First-principles data

rhombohedral PtZnSr$_{3}$O$_{6}$ (R$\bar{3}$c)
functional: DFT-r2SCAN
mean coefficient of linear thermal expansion at 100 K: 8.3 ppm/K
mean coefficient of linear thermal expansion at 200 K: 12.2 ppm/K
mean coefficient of linear thermal expansion at room temperature: 13.6 ppm/K
mean coefficient of linear thermal expansion at 400 K: 14.3 ppm/K
mean coefficient of linear thermal expansion at 500 K: 14.7 ppm/K
mean coefficient of linear thermal expansion at 700 K: 15.0 ppm/K

NiCu8Au2 (C2/m)
functional: DFT-r2SCAN
abs(C$_{Q}$) for Au: 25.9 MHz
highest nuclear quadrupole resonance frequency of gold: 13.1 MHz

Co(10$\bar{1}$0)/single-layer BiOBr
functional: r2SCAN+rVV10 with HSE06 band edges
remark: this method failed a lab check: a barrier's change between two contacts, against spectra
n-SBH: -0.67 eV

alpha-ZnP2O6 (C2/c), interstitial O, in the growth that favours it most
functional: r2SCAN with HSE06 band edges
remark: further charges may be stable
E$_{form}$ at the VBM (q = +2): 1.48 eV

orthorhombic ZrO$_{2}$ (zirconium(IV) oxide) (Pca2$_{1}$), Sc dopant on a Zr site, in the growth that favours it most
functional: r2SCAN with HSE06 band edges
remark: further charges may be stable
E$_{form}$ at the VBM (q = +1): 0.61 eV

tetragonal PdNa$_{2}$H$_{4}$ (I4/mmm), free holes
functional: HSE06 + spin-orbit coupling
300 K Seebeck coefficient when doped to 1e+18 carriers per cubic centimeter: 682 μV/K
300 K Seebeck coefficient when doped to 1e+19 carriers per cubic centimeter: 484 μV/K
300 K Seebeck coefficient when doped to 1e+20 carriers per cubic centimeter: 288 μV/K
300 K Seebeck coefficient when doped to 1e+21 carriers per cubic centimeter: 124 μV/K

orthorhombic PuTl$_{2}$S$_{2}$Cl$_{2}$ (Cmcm)
functional: r2SCAN+rVV10
cell volume per atom: 29 Å^3/atom

monoclinic SnCdCu$_{2}$TeSe$_{3}$ (Cm)
functional: GW (G0W0 from HSE06)
calculated bandgap energy: 0.8 eV

amorphous Zr67Pt33
functional: DFT-r2SCAN
remark: a learned potential made the glass
Young's modulus: 67.778 GPa

orthorhombic Sc$_{6}$GeS$_{4}$ (Cmcm)
functional: DFT-r2SCAN
universal anisotropy index (5G_V/G$_{R}$ + K$_{V}$/K$_{R}$ − 6): 0.63

rhombohedral OsPbTl$_{2}$O$_{6}$ (R$\bar{3}$)
functional: DFT-r2SCAN
principal component of the electric field gradient at the lead site: 2.82 ×10²¹ V/m²
principal component of the electric field gradient at the osmium site: -1.53 ×10²¹ V/m²
EFG asymmetry parameter η at the Os site: 0.00

CeO$_{2}$(111) (Fm$\bar{3}$m) on top of BP(111)B (F$\bar{4}$3m)
functional: r2SCAN+rVV10
work of separation: 1.05 J/m2
shortest nearest-neighbour distance across the interface: 1.33 Å
interface dipole potential step ΔV: -0.86 eV

monoclinic silicon monoarsenide, Ge dopant on an As site, site 4i at 0.33 0 0.33
functional: DD-RSH-CAM
(0/-1) defect level above the top of the valence band: 0.32 eV
(0/-1) defect level below the bottom of the conduction band: 1.26 eV

rhombohedral CdCe$_{3}$Rb$_{3}$S$_{8}$ (R$\bar{3}$m)
functional: r2SCAN+rVV10
principal component of the electric field gradient at the rubidium site: -5.63 ×10²¹ V/m²
EFG asymmetry parameter η at the Rb site: 0.63
abs(C$_{Q}$) for Rb: 18.2 MHz
highest nuclear quadrupole resonance frequency of rubidium: 9.67 MHz
principal component of the electric field gradient at the cadmium site: 2.19 ×10²¹ V/m²
EFG asymmetry parameter η at the Cd site: 0.00

tetragonal Ca$_{3}$BN$_{3}$ (P4/mmm), B self-interstitial, in the growth that favours it most
functional: r2SCAN with HSE06 band edges
remark: further charges may be stable
defect formation energy at mid-gap: 0.56 eV

monoclinic dibarium magnesium disilicate, O vacancy defect, site 8f at 0.2 0.16 0.77, in the growth that favours it most
functional: r2SCAN with HSE06 band edges
remark: further charges may be stable
E$_{form}$ at the VBM (q = +2): -5.35 eV
E$_{form}$ at the VBM (q = +1): -2.11 eV
E$_{form}$ at the VBM (q = 0): 1.01 eV

BiMnO3 (C2/c)
functional: B3LYP
magnetic moment per atom: 0.8 μ_B/atom
expt.: saturation moment per atom = 0.72 μB (monoclinic perovskite)

CaLaCrTiO6 (Pc)
functional: r2SCAN + spin-orbit coupling
orbital moment μ$_{L}$ of Cr for spins parallel to [1 0 −0.16]: -0.023 μB

C15 Cu$_{2}$Mg
functional: r2SCAN+rVV10
incompressibility: 107 GPa
expt.: bulk modulus = 87.99 GPa (298 K, adiabatic)

Pn-3m Cu2O(110) on F-43m ZnS(110)
functional: r2SCAN+rVV10
work of separation: 0.77 J/m2
interface dipole potential step ΔV: 0.11 eV

Na2MgPaTe4 (P2/m)
functional: r2SCAN+rVV10
magnetic moment per atom: 0.0 μ_B/atom

orthorhombic AuCu$_{2}$Pd$_{6}$ (Fmmm)
functional: DFT-r2SCAN
abs(C$_{Q}$) for Au: 60.5 MHz
highest nuclear quadrupole resonance frequency of gold: 33.2 MHz

monoclinic Sn$_{3}$O$_{4}$ (tritin tetraoxide) (P2$_{1}$/c), Cl dopant on an O site, site 4e at 0.23 0.68 0.5
functional: r2SCAN+rVV10 with HSE06 band edges
(+1/0) defect level below the bottom of the conduction band: 0.35 eV
(0/-1) defect level below the bottom of the conduction band: 0.07 eV

Ba10Bi3Sb3 (P-62m)
functional: r2SCAN+rVV10
in-plane electron effective mass m*$_{ab}$: 1.0 m_e
electron mass parallel to the c-axis: 0.38 m_e

ZnIBr2 (P1)
functional: r2SCAN+rVV10 shifted to the HSE06 gap
Abbe's number: 12

Ti3VIr2 (Pmmm)
functional: DFT-r2SCAN
abs(C$_{Q}$) for Ir: 311 MHz
highest nuclear quadrupole resonance frequency of iridium: 174 MHz

orthorhombic Al$_{4}$AuRhY$_{2}$ (Amm2), 197Au Mössbauer spectrum
functional: DFT-r2SCAN
Mössbauer quadrupole splitting of gold: 1.79 mm/s
principal component of the electric field gradient at the gold site: 16.7 ×10²¹ V/m²
EFG asymmetry parameter η at the Au site: 0.21

Cd2SnO4 (Pbam)
functional: r2SCAN + spin-orbit coupling
remark: The undoped crystal's own electrons and holes change the coefficient by 10 μV/K or more up to 10¹⁸ per cm³ at 900 K, and the second set's often at heavier doping and lower temperature too. Those values hang on the gap, and on giving electrons and holes the same relaxation time. r2SCAN usually makes a gap too narrow. HSE06 gives these bands a gap of 2.05 eV
S (undoped, 600 K): -793 μV/K

CaBi2HfO6 (R3), Nb on Hf's site
functional: r2SCAN with HSE06 band edges
ZPL (h⁺ capture at q = 0): 3.09 eV
lattice relaxation energy for hole capture by the 0 charge state: 1.58 eV
mean phonon energy E$_{ph}$ for capture of a hole by the 0 charge state: 29 meV
Huang–Rhys factor (lower bound) for hole capture in the 0 charge state: 54.0
classical hole capture barrier (q = 0): 0.36 eV
luminescence band maximum for radiative capture of a hole by the defect with charge 0: 1.51 eV

Dy5Ir4Si10 (P4/mbm), 193Ir Mössbauer spectrum
functional: DFT-r2SCAN
Mössbauer quadrupole splitting of iridium: -1.28 mm/s
principal component of the electric field gradient at the iridium site: -7.82 ×10²¹ V/m²
EFG asymmetry parameter η at the Ir site: 0.62

monoclinic Ba(BrO$_{3}$)$_{2}$·H$_{2}$O (C2/c), free holes
functional: HSE06 + spin-orbit coupling
remark: The holes are so heavy that they may hop rather than move in bands, which the calculation assumes
900 K Seebeck coefficient when doped to 1e+18 carriers per cubic centimeter: 834 μV/K
900 K Seebeck coefficient when doped to 1e+19 carriers per cubic centimeter: 636 μV/K
900 K Seebeck coefficient when doped to 1e+20 carriers per cubic centimeter: 437 μV/K
900 K Seebeck coefficient when doped to 1e+21 carriers per cubic centimeter: 237 μV/K

tetragonal molybdenum(IV) oxide
functional: DFT-r2SCAN
Curie transition temperature: 486 K
magnetic ordering temperature in the mean-field approximation: 756 K
Curie–Weiss temperature: 756 K